Formula, Symmetry, System, Functional, Remark, γ_surf [J/m2]
(010) Ba₂SnGe surface, Amm2, 7.7 Å slab, r2SCAN, -, 0.82
Sc5Si2Te2, Cmce, "(110) surface, 12.9 Å film", r2SCAN+SOC, doubtful: it includes the strain energy of another functional's geometry, 1.32
(100) FePd₂Cu surface, I4/mmm, 7.8 Å slab, r2SCAN, -, 1.88
(010) Ag₅Sn surface, C2/m, 8.8 Å slab, PET-OMAD-S (machine-learned potential), -, 1.09
(010) Pd₅Te surface, C2/m, 11.9 Å slab, r2SCAN, -, 1.47
(001) IrAg₂Zn₈ surface, Immm, 11.4 Å slab, r2SCAN, -, 1.02
(001) Rh₈Ni surface, I4/mmm, 7.5 Å slab, r2SCAN, -, 2.63
(100) MgCd₄Se₅ surface, I4̄, 4.8 Å slab, PBEsol, -, 0.51
(100) Ta₅Pt surface, Cmmm, 10.0 Å slab, HSE06, doubtful: it includes the strain energy of another functional's geometry, 3.02
(010) CaIrIn₂ surface, Cmcm, 10.4 Å slab, PBEsol, -, 0.80
(001) V₃Ru surface, Cmcm, 6.3 Å slab, PET-MAD-S 1.6 (machine-learned potential), -, 2.96
NbFeIrAl, F-43m, "(110) surface, 6.4 Å film", PBEsol, doubtful, 2.28